Computed values

1. pre-reaction complex of the gas-phase ligand exchange TaHCl<sub>4</sub> + BH<sub>3</sub> → TaH<sub>2</sub>Cl<sub>3</sub> + BH<sub>2</sub>Cl, spin-zero state: ωB97X-D3(BJ) H-B Mayer bond order (extra bond between the reactants) 0.61, Hirshfeld group charge Q of the atoms originating from the first reactant 0.08 e